{"formula": "Mg2GeSiN4", "sg": "Pc", "xc": "G0W0 from r²SCAN (with r²SCAN's spin-orbit coupling added)", "minimum vertical band gap from one-shot GW with spin-orbit coupling [eV]": 5.71, "calculated direct QP gap minus fundamental QP gap (G_0W_0, SOC included) [eV]": 0.21}
{"formula": "CuCd2AlS4", "sg": "Cm", "case": "(010)-oriented surface", "xc": "r2SCAN", "surface energy σ [J/m^2]": 0.37}
{"formula": "AgZnGaTe3", "sg": "Cc", "xc": "r²SCAN+rVV10", "heat of formation [eV atom⁻¹]": -0.36}
{"formula": "chalcopyrite CuGaS2", "xc": "HSE06", "HSE06 hole complexity factor": 1.0, "smallest principal hole effective mass (HSE06) [mₑ]": 0.68, "HSE06 hole effective mass along the heaviest direction [mₑ]": 0.98, "smallest HSE06 direct gap between the top two valence bands near the band edge [eV]": 0.06, "assured hole Fermi surface complexity factor (HSE06)": 1.0, "assured HSE06 hole DOS effective mass [mₑ]": 0.88}